crystal & functional & remark & harmonic phonon specific heat at 500 K [kJ/(kg K)] & harmonic phonon specific heat at 600 K [kJ/(kg K)] \\
\hline
amorphous Si93Al7 oxynitride with 72% N & r²SCAN+rVV10 & a learned potential made the glass & 0.961 & 1.03 \\